Formula, System, Method, Remark, Result
reaction Ru(EtCp)(dmpd)* → Ru(dmpd)* + (EtCp)* on Ru(0001) precovered with 1.3 (EtCp) per nm², "1.59 nm² cell, dmpd: 2,4-dimethylpentadienyl", optB88-vdW//rev-vdW-DF2, the same calculation in rev-vdW-DF2 missed its lab check on clean surfaces' barriers; DFT didn't follow the whole path; the saddle is mainly another motion than the bond's breaking; the clean surface's value is doubtful, "ΔΔE_TS (covered − clean, each vs. gas phase) 0.41 eV"
polar Pca2₁ Hf0.5Zr0.5O2 containing Er on 6.25% of cation sites together with compensating O-site vacancies on 1.56% of O sites, "fully relaxed, one Hf15Zr15Er2O63 SQS, uniform shift-across (SA) switching path through Pbcm, O passing through the cation planes", r2SCAN+rVV10, 4f levels left out, transition-state volume per cation 33.08 Å3; calculated electronic band gap (at the transition state) 3.78 eV